Simulation summary

When Ba15EuNi16O32 (Pm) is calculated with HSEsol (remark: the magnetic order is undecided), the magnetic moment per atom is 0.11 Bohr magnetons per atom.
When Ag2Au3Sc5O10 (C2/m) is calculated with HSE06, the calculated direct band gap is 3.36 eV and the calculated band gap including spin-orbit coupling is 2.97 eV.
When the (10-12) facet of Zr5As3O (P63/mcm) is calculated with r2SCAN, the surface energy σ is 1.32 J/m².
We ran r2SCANh on CdGa24PbAs26 (R3) and found that its ΔHf is -0.44 eV per atom.
When Y2O2Te (P-3m1) is calculated with r2SCAN, the ΔHf is -3.17 eV per atom.
We ran r2SCAN+rVV10 on PtSbI (P21/m) and found that its ΔHf is -0.34 eV per atom.
We ran r2SCAN on Si2Sb2H7 (P-1) and found that its bulk modulus B is 4 GPa.
When ZrMnAl (Cmcm) is calculated with r2SCAN, from the Fermi surface, the average plasma frequency is 2.64 eV.
When YIn(BO3)2 (R-3) is calculated with HSE06, the calculated direct band gap is 6.29 eV, the calculated band gap including spin-orbit coupling is 5.82 eV, the density ρ is 4.78 g cm⁻³ and the energy above the lowest-energy combination of other phases is 17 meV per atom.
When HgTiO3 (R-3) is calculated with r2SCAN, the magnetic moment per atom is 0.00 Bohr magnetons per atom.
We ran r2SCAN on BaO (P63/mmc) and found that its particle elongation (Gibbs–Wulff construction) is 1.22, its flatness of the equilibrium crystal habit is 1, its fraction of the Wulff shape covered by the predominant {hkl} family is 38 %, its weighted surface energy γ̄ (Wulff shape) is 0.63 J/m², its E_form (5 nm NP) is -2.644 eV per atom and its degree of sphericity of the equilibrium crystal habit is 0.94.
We ran HSE06 on Cu4Si4As4SeS3 (Cm) and found that its atomic volume is 19.7 Å³/atom.